## Mg5ZnO6 (space group C2/m)
r2SCAN+U results
E_form: -2.81 eV/atom

## Nb2TiC2 (space group No. 166)
r2SCAN, at 300 K with vibrations results
r2SCAN volume at room temperature including vibrational effects: 12.63 Å^3/atom

## ZnNi4Zr (space group No. 216), (211)-oriented surface, NSP calculation
r2SCAN results
surface energy: 2.27 J m-2

## SnTi3O8 (space group No. 3)
r2SCAN results
remark: with a line 72% as strong at 329 cm⁻¹
dominant Raman peak position (120–400 cm⁻¹ window): 317 cm-1